DFT-r2SCAN gives La3Mg2Ga (P-3m1, no. 164) a mean Bader basin volume (La) of 29.7 Å³, a mean Bader basin volume (Mg) of 26.3 Å³ and a mean Bader basin volume (Ga) of 35.7 Å³.

DFT-r2SCAN predicts that CrZnAl2 (I4/mmm, no. 139) has an interband ε2 (0.5 eV) of 46, an interband ε2 (0.75 eV) of 41, an interband ε2 (1 eV) of 26, an interband ε2 (1.25 eV) of 20, an interband ε2 (1.5 eV) of 22 and an interband ε2 (2 eV) of 27.